Computed values

compound, symmetry, system, method, result
Sm₃Bi₄, "P4/nmm, No. 129", -, DFT-r2SCAN, logarithmic average phonon frequency ω_log 6.2 meV; London magnetic penetration depth of the defect-free crystal from r2SCAN 104 nm; r2SCAN superconducting coherence length in the clean limit 45 nm; superconducting gap variation over the Fermi surface (r2SCAN) 87 %; λ⟨ω²⟩ (r2SCAN) 74 meV²
Ti4ZnB6, Cmmm, -, DFT-PBEsol, logarithmic average phonon frequency ω_log 47.0 meV; λ⟨ω²⟩ 642 meV²
Li₅RhN₄, "P4/m, No. 83", spin-orbit: if heavy, DFT-r2SCAN, "logarithmic average phonon frequency ω_log 22.5 meV; clean-limit London penetration depth (r2SCAN, with any spin-orbit correction) 61 nm; ξ_0 (clean limit, r2SCAN + any SOC correction) 160 nm; r2SCAN Fermi-surface spread of the superconducting gap Δ_k, including any spin-orbit correction 89 %; λ_ep⟨(ħω)²⟩ in r²SCAN, including any correction for spin–orbit coupling 861 meV²"
ScTi₃N₃, "Cm, No. 8", spin-orbit: if heavy, DFT-r2SCAN, "logarithmic average phonon frequency ω_log 38.8 meV; clean-limit London penetration depth (r2SCAN, with any spin-orbit correction) 70 nm; ξ_0 (clean limit, r2SCAN + any SOC correction) 1471 nm; λ_ep⟨(ħω)²⟩ in r²SCAN, including any correction for spin–orbit coupling 755 meV²"